DFT results

A neutral zirconium antisite on the hafnium site (Zr_Hf) (site 3 of 3) in orthorhombic Ru₆ZrHf₅ (Cmmm, No. 65) (36-atom cell) was studied in HSE06, where its density of states within about 0.4 eV of the Fermi level equals 0.155 states/eV per atom.
The (110) surface of ScPdAuZn (F-43m) (6.8 Å film) was studied in PBEsol (remark: doubtful: the k-mesh, or the interpolation on it, may be too coarse), where its density of states within about 0.2 eV of the Fermi level equals 0.621 states/eV per atom.
Within r²SCAN, orthorhombic SnGaPtBaGe (Aem2, No. 39) is found to have a formation energy of -0.7 eV per atom.
Within r²SCAN, a neutral gallium vacancy (V_Ga) (5-fold site) in triclinic Ga₇Pt₄Sr₃ (P1̄, No. 2) (28-atom cell) is found to have a mean outward shift of the defect site's first shell of neighbours of 0.187 Å and a largest shift of a host atom of 0.473 Å.